Calculations on the (010) facet of platinum digermanide (PtGe2) [Pnnm, no. 58] (d_slab = 12.4 Å) with PBEsol yield a mean nearest-neighbour distance of 2.480 Å, a vertical distance between the film's topmost and bottommost nuclei of 10.71 Å and a closest atom–atom distance of 2.446 Å.
With PBEsol, we obtain for GaAl (10-10) [R-3m, no. 166] (d_slab = 5.0 Å) a mean nearest-neighbour distance of 2.623 Å, a vertical distance between the film's topmost and bottommost nuclei of 2.817 Å and a closest atom–atom distance of 2.565 Å.
With GFN1-xTB (tight binding), we obtain for C substituting for Ge (site 1 of 2) in R8 Ge [R-3] (1 in 32) a N(E) within ~0.4 eV of EF of 0.174 states/eV per atom.
With optB88-vdW, we obtain for Zr3Cu2Au2Pb2 [Amm2, no. 38] a N(E) within ~0.4 eV of EF of 0.555 states/eV per atom.
With PBE+D3(BJ), we obtain for Si substituting for P in Li3PS4 [Fmm2] (under -0.75% of biaxial strain in the (110) plane (on the ordered crystal's own axes), 1 in 4) (remark: doubtful: it includes the strain energy of another functional's geometry) an energy of substitution of 0.12 eV.
With PBEsol+U, we obtain for Sr4HfTiNb2O12 [I4/mmm] a N(E) within ~0.4 eV of EF of 0.196 states/eV per atom.
Calculations on a N dopant on a B site in CrB-type niobium monoboride (1-in-14 replacement) with r2SCAN+SOC (remark: doubtful: it includes the strain energy of another functional's geometry) yield an energy of substitution of 1.84 eV.
With PBE, we obtain for the (111) surface of Al [Fm-3m] (11.7 Å film) a mean nearest-neighbour distance of 2.855 Å, a vertical distance between the film's topmost and bottommost nuclei of 9.431 Å and a closest atom–atom distance of 2.855 Å.